DFT results

- La$_2$PI$_2$ (P$\bar{3}$m1, No. 164), r2SCAN structure: r2SCAN meta-GGA (remark: without dispersion, so weakly bound layers or chains may lie too far apart) mean Fermi velocity v$_F$ 5.19 ×10⁵ m/s
- Sc3MgRu2 (P4/mmm), r2SCAN structure: GGA-PBEsol mean Fermi velocity v$_F$ 5.16 ×10⁵ m/s
- LiSr$_2$Ge$_3$ (Fmmm, No. 69), r2SCAN structure, axes a < b < c: GGA-PBEsol mean Fermi velocity v$_F$ 3.20 ×10⁵ m/s
- Re$_2$N (P6$_3$/mmc, No. 194), r2SCAN structure: LAK mean Fermi velocity v$_F$ 6.63 ×10⁵ m/s
- BaTiSe3 (P63/mmc), r2SCAN structure: r2SCAN meta-GGA (remark: without dispersion, so weakly bound layers or chains may lie too far apart) mean Fermi velocity v$_F$ 3.09 ×10⁵ m/s
- LuNiGe (Pnma, No. 62), r2SCAN structure, axes b < a < c: r2SCAN meta-GGA mean Fermi velocity v$_F$ 4.76 ×10⁵ m/s
- LaNiZn (P-62m), r2SCAN structure: LAK mean Fermi velocity v$_F$ 3.94 ×10⁵ m/s
- IrCuAl2 (Cmme), r2SCAN structure, axes a < c < b: r2SCAN + spin-orbit coupling mean Fermi velocity v$_F$ 5.67 ×10⁵ m/s